Computed values

Compound; Symmetry; Case; Theory; Remark; Result; measured
NbCs3O2S2; #44; -; PBEsol; doubtful; hole mass (harmonic mean over directions) 2.838 m_e; -
AlGa4P2As3; #160; +1.5% biaxial strain in the (0001) plane; AK13; -; calculated smallest direct gap 1.694 eV; -
Pb5S2Se3; I4/mmm; +1.5% biaxial strain in the (001) plane; HSE06; -; "lattice constant a 4.376 Å; lattice constant c 30.33 Å; density 7.645 g/cm³; mean distance to the nearest neighbour 3.001 Å; shortest distance from Pb to its first shell of neighbours 2.930 Å; longest distance from Pb to its first shell of neighbours 3.103 Å"; -
Rh4Mn; #87; -; PET-OMat-S (machine-learned potential); not the ground state; bulk modulus 156 GPa; -
BiSbO3; #33; +3% uniaxial strain along [100]; PBE0-1/3; -; calculated band gap 4.6 eV; -
ZnCoBa2O2Se2; #156; on the lattice of Sr2CoZnO2Se2; r2SCAN; without LO-TO splitting; highest zone-center phonon frequency 660 cm-1; -
SnAuPr; #186; on the lattice of PrAuGe; HSE06; -; net magnetic moment 0.7 μB/atom; -
Mg2Cd3S5; R3m; -0.75% biaxial strain in the (0001) plane; PBEsol; -; volume 24 Å³/atom; -
Hg3CdSSe3; #6; -; HISS; -; volume 28 Å³/atom; -
AgKO2; #15; -; GW (G₀W₀@r²SCAN); -; calculated smallest direct gap 3.833 eV; -
Al3GaInSb5; #44; -; TM; -; hole mass (harmonic mean over directions) 0.160 m_e; -
NiCoLa2O6; #148; -; HSE06; -; "highest zone-centre vibration of the computed cell 629.0 cm⁻¹; largest spin moment on one atom 1.653 μB; energy of mixing from LaNiO3 and LaCoO3 in the R-3c structure -25.36 meV/atom"; -
PbBaTe2; #160; -; PET-MAD-S 1.6 (machine-learned potential); -; volume 39 Å³/atom; -
K2NaLiZn2Se4; C222; -; PBEsol; -; static dielectric constant 14; -
SnTiNbTaS8; #2; -; HSE06+D3(BJ); -; calculated band gap 0.0 eV; -
defect stannite Ga2ZnSe4; -; -; r2SCAN; -; "density 5.138 g/cm³; mean distance to the nearest neighbour 2.433 Å; lattice constant a 5.463 Å; lattice constant c 11.28 Å; mean distance from Ga to its 4 nearest neighbours 2.429 Å"; Ga2ZnSe4 (tetragonal): density 5.215 g/cm³ (calculated from measured lattice constants)
AlFeMnW; #216; -; HSE06; -; "longitudinal speed of sound in a polycrystal 6.907 km/s; transverse speed of sound in a polycrystal 4.130 km/s; elastic Debye temperature 592.0 K"; -
GaAl2InAs2Sb2; #6; +1.5% biaxial strain in the (010) plane, other dimensions held; PBEsol; -; calculated band gap 0.0 eV; -
RbSbF6; #148; -; r2SCAN; -; lowest optical phonon at the zone centre (negative if imaginary) 29.74 cm⁻¹; -
Ta2PtAl3; P63/mmc; -; PBEsol; -; "density of states within about 0.4 eV of the Fermi level 0.380 states/eV per atom; shear modulus (Hill average) 114.8 GPa; Young's modulus (Hill average) 286.7 GPa; elastic constant C11 333.2 GPa; elastic constant C12 96.48 GPa; elastic constant C13 121.6 GPa"; -
Cd4HgSeTe4; I-4m2; -; PBEsol; -; volume 33 Å³/atom; -
VGaO4; #13; -; r2SCAN; -; "lowest optical phonon at the zone centre (negative if imaginary) 107.0 cm⁻¹; mean electronic relative permittivity 6.673; long-wavelength refractive index (mean over directions) 2.583"; -
CdI2-type HfS2; -; +2% uniaxial strain along [1-100]; DSH; -; calculated band gap 1.9 eV; HfS2 (P-3m1): band gap 1.96 eV (n-type)
cubic OsBaO3; -; at 4 GPa; BEEF-vdW; without LO-TO splitting; highest zone-center phonon frequency 553 cm-1; -